First-principles data

Within r2SCAN, BaTi3Nb4O17 (Cmcm) is found to have a dE_g/dP of 3.2 meV/GPa, a calculated band-gap deformation potential dE_g/d ln V of -0.48 eV, a calculated logarithmic volume derivative of the minimum direct bandgap of -1.03 eV and a bulk modulus of elasticity of 149 GPa.
Within r2SCAN, Ca2NiRhZn (Imm2) is found to have a formation enthalpy of -0.37 eV atom⁻¹.
Within r2SCAN, SrPdAs (P63/mmc) is found to have a wavelength of the reflectance dip of 720 nm and a dip reflectivity R_dip of 31 %.
Within r²SCAN+U, KTlNiF6 (P-31c) is found to have a V_zz(K) of -0.88 ×10²¹ V/m², a potassium electric field gradient (EFG) asymmetry parameter of 0.00, a magnitude of the K quadrupole coupling constant of 1.29 MHz, a highest K NQR frequency of 0.644 MHz, a V_zz(Tl) of 12.1 ×10²¹ V/m² and a thallium electric field gradient (EFG) asymmetry parameter of 0.00.
Cu2Si (Immm) was studied in r2SCAN, where its 44 component of the elastic stiffness tensor in Voigt notation equals 85.9 GPa, its 55 component of the elastic stiffness tensor in Voigt notation equals 55.1 GPa and its 66 component of the elastic stiffness tensor in Voigt notation equals 26.1 GPa.
Within r2SCAN, CoIrP (F-43m) is found to have an optical dielectric constant (real part, 633 nm) of -0.12 and an ε_2 at 633 nm of 22.
Within r2SCAN, HfTi4N6 (Cmcm) is found to have an optical dielectric constant (real part, 633 nm) of 5.4 and an ε_2 at 633 nm of 2.5.
NbRhSb (F-43m) was studied in r2SCAN, where its mean Bader atomic volume of niobium equals 15.8 Å^3, its mean Bader atomic volume of rhodium equals 19.8 Å^3 and its mean Bader atomic volume of antimony equals 23.7 Å^3.